Calculated properties

We ran HSE06 on r²SCAN geometries on an H atom (of a hydroxyl; nearest O at 0.970 and 2.23 Å; its O has Zn at 2.00 Å (which has 4 O), In at 2.17 Å (5 O)) at interstitial H (charge +1; as a hydroxyl; nearest metals Zn at 2.4 Å, Ga at 2.5 Å, In at 2.8 Å, In at 2.9 Å and Zn at 2.9 Å) in amorphous InGaZnO$_4$ (a-InGaZnO$_4$) (remark: such values missed their lab check, which had only other elements; a learned potential made the glass; includes a lasting rearrangement of the glass) and found that its ²H quadrupolar coupling constant (C_Q) is 0.286 MHz and its EFG asymmetry parameter η is 0.02.